First-principles data

Within rVV10, Nb1 S1 Te1 (#160) (lattice fixed to that of ReSTe) is found to have a DOS within ~0.2 eV of EF of 1.621 states/eV per atom and an average Fermi velocity of 1.391 10⁵ m/s.
Ca4Ni4Ge3 (Cmcm) was studied in GGA-PBE, where its heat of formation equals -0.52 eV per atom.